MACE-MPA-0 (machine-learned potential) gives a (010)-oriented surface of CaY3Bi4 (P2/c) (film 8.8 angstroms in thickness) a specific surface energy of 0.61 J/m2.
DFT-PBEsol gives a (001)-oriented surface of UPt (Cmcm) (film 4.0 angstroms in thickness) a specific surface energy of 1.71 J/m2.
HISS gives a (0001)-oriented surface of Rh3Al4 (R-3m) (film 13.4 angstroms in thickness) (remark: doubtful: it includes the strain energy of another functional's geometry) a specific surface energy of 1.63 J/m2.
WC gives the (001) surface of LaPbO2Cl (P21/m) (15.8 Å film) (remark: doubtful: it includes the strain energy of another functional's geometry) a specific surface energy of 0.38 J/m2.